Calculated properties

- CuAu-ordered Ga2AsP: PBEsol shear modulus (Hill average) 48.15 GPa, Young's modulus (Hill average) 119.5 GPa, energy of mixing from GaAs and GaP in the F-43m structure 8.255 meV/atom, Poisson's ratio (Hill average) 0.241, longitudinal speed of sound in a polycrystal 5.438 km/s, transverse speed of sound in a polycrystal 3.175 km/s
- triclinic TiZrSi2N4O2 in P1: MACE-MPA-0+D3(BJ) (machine-learned potential) shear modulus (Hill average) 44.10 GPa, Young's modulus (Hill average) 114.4 GPa, highest zone-centre vibration of the computed cell 900.9 cm⁻¹, Poisson's ratio (Hill average) 0.297, longitudinal speed of sound in a polycrystal 6.807 km/s, transverse speed of sound in a polycrystal 3.660 km/s
- monoclinic Sb4S3Te3 in C2/m: PET-MAD-S 1.6+D3(BJ) (machine-learned potential) shear modulus (Hill average) 17.56 GPa, Young's modulus (Hill average) 43.95 GPa, Poisson's ratio (Hill average) 0.251
- cubic AgCo3 in Pm-3m: EAM (force field) shear modulus (Hill average) 52.99 GPa, Young's modulus (Hill average) 143.2 GPa, highest zone-centre vibration of the computed cell 260.9 cm⁻¹, Poisson's ratio (Hill average) 0.351, longitudinal speed of sound in a polycrystal 5.014 km/s, transverse speed of sound in a polycrystal 2.404 km/s
- orthorhombic Hg2Zn2S3Se in Pmm2: PBE shear modulus (Hill average) 21.47 GPa, Young's modulus (Hill average) 57.15 GPa, highest zone-centre vibration of the computed cell 282.6 cm⁻¹, Poisson's ratio (Hill average) 0.331, longitudinal speed of sound in a polycrystal 3.743 km/s, transverse speed of sound in a polycrystal 1.882 km/s
- triclinic AlGa3In2As5P in P1: PET-MAD-S 1.6+D3(BJ) (machine-learned potential) shear modulus (Hill average) 36.34 GPa, Young's modulus (Hill average) 91.94 GPa, highest zone-centre vibration of the computed cell 385.6 cm⁻¹, energy of mixing from In2Ga3AlAs6 and In2Ga3AlP6 in the C2 structure 2.500 meV/atom, Poisson's ratio (Hill average) 0.265, Vickers hardness (empirical estimate) 5.487 GPa
- HfZrTi4N6 in C2: MACE-MPA-0 (machine-learned potential) shear modulus (Hill average) 131.7 GPa, Young's modulus (Hill average) 336.2 GPa, highest zone-centre vibration of the computed cell 619.6 cm⁻¹, energy of mixing from HfTi2N3 and ZrTi2N3 in the C2/c structure -0.278 meV/atom, Poisson's ratio (Hill average) 0.277, longitudinal speed of sound in a polycrystal 7.694 km/s
- orthorhombic BiSbS2I2 in Pmc21: PET-MAD-S 1.6+D3(BJ) (machine-learned potential) shear modulus (Hill average) 11.22 GPa, Young's modulus (Hill average) 28.67 GPa, Poisson's ratio (Hill average) 0.277
- Ti2HfCN2 in Imm2: PET-MAD-S 1.6 (machine-learned potential) shear modulus (Hill average) 160.7 GPa, Young's modulus (Hill average) 395.3 GPa
- trigonal TiTlKF6 in P3m1: PET-MAD-S 1.6 (machine-learned potential) shear modulus (Hill average) 14.81 GPa, Young's modulus (Hill average) 38.99 GPa, highest zone-centre vibration of the computed cell 584.0 cm⁻¹, energy of mixing from K2TiF6 and Tl2TiF6 in the P-3m1 structure 4.374 meV/atom, Poisson's ratio (Hill average) 0.316, longitudinal speed of sound in a polycrystal 3.352 km/s
- Ge: MACE-MPA-0 (machine-learned potential) shear modulus (Hill average) 42.39 GPa, Young's modulus (Hill average) 106.6 GPa, elastic constant C11 112.2 GPa, elastic constant C12 53.99 GPa, elastic constant C44 54.54 GPa, Poisson's ratio (Hill average) 0.258; vs experiment: shear modulus 54.6 GPa, Young's modulus 133 GPa (polycrystal, 298 K), C11 128.4 GPa (diamond, 298 K), C12 47.9 GPa (diamond, single crystal), C44 66.7 GPa (cubic, single crystal), Poisson's ratio 0.27 (diamond, 300 K)
- SrSi2-type BaSi2: PET-MAD-S 1.6 (machine-learned potential) shear modulus (Hill average) 32.31 GPa, Young's modulus (Hill average) 80.48 GPa, elastic constant C11 86.07 GPa, elastic constant C12 35.97 GPa, elastic constant C44 38.31 GPa, Poisson's ratio (Hill average) 0.245
- trigonal Ta3Cr2VC6 in P3: PET-OMat-S (machine-learned potential) shear modulus (Hill average) 104.8 GPa, Young's modulus (Hill average) 280.1 GPa, highest zone-centre vibration of the computed cell 777.8 cm⁻¹, energy of mixing from VTaC2 and CrTaC2 in the P-6 structure -15.62 meV/atom, Poisson's ratio (Hill average) 0.337, longitudinal speed of sound in a polycrystal 6.553 km/s
- trigonal Al6AsP2Sb3 in P31m: MACE-MPA-0 (machine-learned potential) shear modulus (Hill average) 31.24 GPa, Young's modulus (Hill average) 81.31 GPa, highest zone-centre vibration of the computed cell 385.5 cm⁻¹, energy of mixing from Al2AsSb and Al2PSb in the P3m1 structure -2.918 meV/atom
- MgCd3ZnTe5 in R3m: SevenNet-0 (machine-learned potential) shear modulus (Hill average) 11.10 GPa, Young's modulus (Hill average) 30.20 GPa, elastic constant C11 52.82 GPa, elastic constant C12 28.35 GPa, elastic constant C13 26.00 GPa, elastic constant C33 57.16 GPa
- Si5Ge3 in P-43m: GFN1-xTB (tight binding) shear modulus (Hill average) 41.16 GPa, Young's modulus (Hill average) 105.2 GPa, elastic constant C11 119.3 GPa, elastic constant C12 58.94 GPa, elastic constant C44 50.68 GPa, Poisson's ratio (Hill average) 0.278
- MgCd2HgTe4 in Cm: PBEsol shear modulus (Hill average) 12.75 GPa, Young's modulus (Hill average) 34.58 GPa, Poisson's ratio (Hill average) 0.356
- monoclinic AlGa2In2P5 in Cm: PET-OMAD-S (machine-learned potential) shear modulus (Hill average) 36.68 GPa, Young's modulus (Hill average) 94.29 GPa
- monoclinic BiSb3Se2Te4 in Cm: PET-OMAD-S (machine-learned potential) shear modulus (Hill average) 16.76 GPa, Young's modulus (Hill average) 42.57 GPa
- trigonal Ta6C2N in P312: MACE-MPA-0 (machine-learned potential) shear modulus (Hill average) 109.6 GPa, Young's modulus (Hill average) 291.3 GPa, highest zone-centre vibration of the computed cell 613.5 cm⁻¹, energy of mixing from Ta2N and Ta2C in the P-31m structure 9.024 meV/atom
- monoclinic InCu2ScO4 in C2/m: PBEsol shear modulus (Hill average) 38.76 GPa, Young's modulus (Hill average) 106.4 GPa, Poisson's ratio (Hill average) 0.373, longitudinal speed of sound in a polycrystal 5.884 km/s, transverse speed of sound in a polycrystal 2.650 km/s
- rhombohedral Sb3Se8 in R-3: PET-OMAD-S (machine-learned potential) shear modulus (Hill average) 14.80 GPa, Young's modulus (Hill average) 39.65 GPa, elastic constant C11 63.48 GPa, elastic constant C12 42.49 GPa, elastic constant C13 28.37 GPa, elastic constant C33 51.99 GPa
- monoclinic CoIrGeSi in P21: PBEsol (remark: doubtful) shear modulus (Hill average) 77.04 GPa, Young's modulus (Hill average) 207.5 GPa, Poisson's ratio (Hill average) 0.347, longitudinal speed of sound in a polycrystal 5.326 km/s, transverse speed of sound in a polycrystal 2.580 km/s, elastic Debye temperature 370.8 K
- Zn3CdS4 in P-43m: Stillinger-Weber (force field) shear modulus (Hill average) 35.67 GPa, Young's modulus (Hill average) 93.94 GPa, energy of mixing from ZnS and CdS in the F-43m structure 9.970 meV/atom, Poisson's ratio (Hill average) 0.317, longitudinal speed of sound in a polycrystal 5.561 km/s, transverse speed of sound in a polycrystal 2.880 km/s
- RbKZn2F6 in Fm-3m: PBE shear modulus (Hill average) 33.61 GPa, Young's modulus (Hill average) 86.90 GPa, highest zone-centre vibration of the computed cell 474.6 cm⁻¹, energy of mixing from KZnF3 and RbZnF3 in the Pm-3m structure 1.307 meV/atom, Poisson's ratio (Hill average) 0.293, longitudinal speed of sound in a polycrystal 5.194 km/s
- Mo3Al3SiGe2 in C2: PET-OMat-S (machine-learned potential) shear modulus (Hill average) 98.30 GPa, Young's modulus (Hill average) 245.3 GPa, highest zone-centre vibration of the computed cell 387.3 cm⁻¹, energy of mixing from MoAlGe and MoAlSi in the P3212 structure 2.245 meV/atom, Poisson's ratio (Hill average) 0.248, longitudinal speed of sound in a polycrystal 6.617 km/s
- orthorhombic Bi3Al2Ga2As in Fmm2: PET-OMat-S (machine-learned potential) shear modulus (Hill average) 24.30 GPa, Young's modulus (Hill average) 61.00 GPa, highest zone-centre vibration of the computed cell 304.7 cm⁻¹, energy of mixing from GaAlBi2 and GaAlAs2 in the P-4m2 structure 21.68 meV/atom
- cubic Cd3CaRb4Cl12 in Im-3m: SevenNet-l3i5+D3(BJ) (machine-learned potential) shear modulus (Hill average) 13.62 GPa, Young's modulus (Hill average) 35.55 GPa, highest zone-centre vibration of the computed cell 278.3 cm⁻¹, Poisson's ratio (Hill average) 0.305, longitudinal speed of sound in a polycrystal 3.852 km/s, transverse speed of sound in a polycrystal 2.039 km/s
- defect chalcopyrite In2CdSe4: PET-OMAD-S (machine-learned potential) shear modulus (Hill average) 16.06 GPa, Young's modulus (Hill average) 40.55 GPa, elastic constant C11 39.42 GPa, elastic constant C12 20.48 GPa, elastic constant C13 23.07 GPa, elastic constant C33 44.87 GPa
- trigonal Cd2SeTe in P3m1: Stillinger-Weber (force field) shear modulus (Hill average) 24.31 GPa, Young's modulus (Hill average) 62.29 GPa, elastic constant C11 80.80 GPa, elastic constant C12 32.26 GPa, elastic constant C13 28.70 GPa, elastic constant C33 86.11 GPa
- triclinic Mo2NbTaO8 in P-1: PET-OMat-S (machine-learned potential) shear modulus (Hill average) 100.9 GPa, Young's modulus (Hill average) 262.4 GPa, highest zone-centre vibration of the computed cell 734.3 cm⁻¹
- Zr2CSe in R-3m: PET-MAD-S 1.6 (machine-learned potential) shear modulus (Hill average) 99.33 GPa, Young's modulus (Hill average) 242.4 GPa, elastic constant C11 266.1 GPa, elastic constant C12 74.25 GPa, elastic constant C13 79.84 GPa, elastic constant C33 300.9 GPa